compound; system; functional; Si–F(leaving group) Wiberg bond index; IAO-derived charge of the silicon center [e]; leaving F atom charge (IAO) [e]; bond order (Wiberg) of the nascent Si–O bond
first transition state in the aqueous cleavage of the Si-F bond of Si(OH)3-F by water; "6 further explicit waters, in pure water, associative path; at this point: Si-O forms"; ωB97M-V/SMD//B3LYP-D4; 0.55; 1.95; -0.63; 0.25